Computed values

We ran r2SCAN+rVV10 on (dimethylamino)dimethyl(3,3,3-trifluoropropyl)silane adsorbed on methylated amorphous SiO₂ with 2.8 Si-CH₃/nm² and 1.4 OH/nm² (model of SiOCH) (1.45 nm² of surface per supercell) (remark: one patch of a glass that a learned potential made; the slab may have a lower form) and found that its change in the cell's dipole moment on adsorption (positive if its positive end points outward) is 0.49 e Å, its ΔZPE for adsorption is 0.04 eV and its entropy change upon adsorption within the harmonic approximation, T = 250 °C, p = 1 bar is -208 J/(mol K).